At the AM05 level, TiNb₃CN₃ (space group Pm-3m, cubic) shows an average DOS within approximately ±0.4 eV of the Fermi level of 0.468 states/eV per atom.